Calculated properties

SiO₂ (amorphous, surface OH: 4.1 nm⁻²), band of the Si-O stretch of O bonded to Hf and Si (mixed with the antisymmetric Hf-O stretch of O bonded to Hf and Si; the 3rd highest in wavenumber of 3 such; one mode per cell) at the reacting site after the step O-H* + (O)2HfCl2* → (O)3HfCl* + HCl (earlier: HfCl4 binds at O-H and loses Cl as HCl, then the grafted group loses Cl as HCl to another O-H), computational cell 1.5 nm² in area by r²SCAN+rVV10 (remark: not checked against measurements; one small patch, and a learned potential made the glass; the product may have lower forms) → IR intensity per cell from the dynamic dipole normal to the surface 14 km/mol
H interstitial in low-density amorphous InGaZnO₄ (5.53 g/cm³), S2 (168-atom structural model) by HSE06 (relaxed in HSE06) (remark: a learned potential made the glass; not checked against measurements; the RPA puts such levels lower in energy) → charge transition level ε(+1/-1) below the CBM using the lowest-energy site of each charge state (-1 state restricted to the hydride) -0.84 eV, E_CBM − ε(+1/-1), each charge state in its own ground-state site -0.54 eV
W-for-Hf substitution at the (010)-plane 180° ferroelectric domain wall in o-phase (Pca2_1) HfO₂, locally Pbca wall with tetragonal-mode reversal but no polar-layer shift, moving with O going through the metal plane, one q = +2 defect per 106 Å² of wall, located at (0, 0, 0) in the non-polar parent cell by PBEsol on r²SCAN+rVV10 geometries (remark: not checked against measurements) → DW migration barrier, defect-free, same wall area 1.488 eV
amorphous In-Ga-Zn-O (In:Ga:Zn = 4:2:3), Zn atom (bonded to 4 O at 1.90 to 2.23 Å), quenched sample no. 6, free of defects by LAK on r²SCAN geometries (remark: such values missed their lab check; a learned potential made the glass) → ⁶⁷Zn NMR quadrupolar coupling parameter C_Q 31.5 MHz
3-layer MoSe₂ slab with the stacking sequence AbA BcB AbA, sites labeled bottom to top, uppercase for anions, carriers induced equally by top and bottom gates, Fermi-Dirac occupations at 300 K, frozen geometry, potential in the vacuum above minus that below, each extrapolated to midway between the highest and lowest atoms by LDA (remark: the same calculation in r2SCAN+rVV10 missed its lab check) → potential step at a hole density of 3×10¹³ cm⁻² 0.0 mV, potential step at a hole density of 1×10¹³ cm⁻² 0.0 mV, potential step at a hole density of 0.3×10¹³ cm⁻² 0.0 mV, built-in potential step without free carriers 0.0 mV, electrostatic potential step Δφ at a 2D electron density of 0.3×10¹³ cm⁻² 0.0 mV, electrostatic potential step Δφ at a 2D electron density of 1×10¹³ cm⁻² 0.0 mV
gaseous MoHCl⁺, sextet, rearranged, cation of: chlorohydridomolybdenum by ωB97X-D3(BJ) → Mo–H distance 3.122 Å, Mo–Cl distance 2.556 Å, θ(Cl–Mo–H) 24 degrees
amorphous Al₂O₃ with 7.2 OH per 100 Å² of surface, full inhibitor layer of FC6H4NH2 (bound by FC6H4NH2 + OH* → C6H5NF* + H2O), 1.11 nm² periodic slab, molecular surface concentration 3.6 nm⁻² by r²SCAN+rVV10 (remark: one patch of a glass that a learned potential made; some protons have moved; the full layer is unfavourable at 200 °C and 100 Pa; the slab has a lower form) → vdW surface coverage fraction 0.91, maximum opening diameter 1.7 Å, mean z_top of the molecules above the surface 4.0 Å
Gd-doped wurtzite Al₀.₇₅Sc₀.₂₅N with Gd on 16.7% of cation sites, fully relaxed, single Al₂₈Sc₁₂Gd₈N₄₈ SQS by r²SCAN+rVV10 → static dielectric constant in the c-plane, strain-clamped 10.56, static k value along c at fixed strain 14.29